Simulation summary

r²SCAN run on Rh₄Cr (I4/m) finished: lightness in the CIE L*a*b* color space = 89, a* (CIELAB colour) = 1, b* coordinate in CIELAB colour space = 1, C* = 2
r2SCAN+rVV10 run on Au₂Rb₆OF (R3̄m) finished: 5d-projected local density of states at the Fermi level per eV per gold atom = 0.005, 2p-projected local density of states at the Fermi level per eV per oxygen atom = 0.078, 2p-projected local density of states at the Fermi level per eV per fluorine atom = 0.018
r2SCAN+U run on Rb2CaMnF6 (Fm-3m) finished: average on-site plus induced spin moment μs per Mn = 5 Bohr magnetons
r²SCAN run on Ga₅RuNi₄ (P4/mmm) finished: mean atoms-in-molecules (AIM) charge on Ni = -0.33 e, mean atoms-in-molecules (AIM) charge on Ru = -0.64 e, mean atoms-in-molecules (AIM) charge on Ga = 0.39 e
r²SCAN run on Co₂Fe (P3̄m1) finished: elastic stiffness C11 = 355 GPa, elastic stiffness C12 = 143 GPa, elastic stiffness C13 = 100 GPa, elastic stiffness C33 = 404 GPa, elastic stiffness C44 = 88.5 GPa, elastic stiffness C14 = -35.2 GPa
r²SCAN run on ZnPd₆Mg₃ (P2₁/m) finished: mean atoms-in-molecules (AIM) charge on Mg = 1.59 e, mean atoms-in-molecules (AIM) charge on Pd = -0.87 e, mean atoms-in-molecules (AIM) charge on Zn = 0.43 e
r²SCAN run on Au₂Cu₃ (Immm) finished: average volume per atom = 14.1 Å³/atom
r2SCAN+rVV10 run on RuRb₂Cl₄F₂ (C2/m) finished: electron occupation of the 2p subshell per fluorine atom = 5.5, band center ε_2p − E_VBM of occupied F states = -4.70 eV
r²SCAN run on RuNiLaB₂ (I4̄m2) finished: bulk modulus B = 133 GPa
r2SCAN+rVV10 shifted to the HSE06 gap run on CsEr6CI12 (R-3) finished: refractive index extrapolated to infinite wavelength = 2.63, optical dielectric constant = 6.91, RI at 589 nm = 2.72, zero-frequency electronic birefringence Δn(0) = 0.162, refractive-index anisotropy at 589 nm = 0.094, E_onset (direct absorption, α = 1/μm) = 0.97 eV
r²SCAN run on NbPtMgO₆ (P4₂nm) finished: Pt spin moment magnitude (with SOC) = 0.19 Bohr magnetons, spin contribution to the total magnetic moment with SOC = 0.68 μB per formula unit
r²SCAN run on Pd₃V₁₃ (Amm2) finished: theoretical VBM–CBM gap = 0.00 eV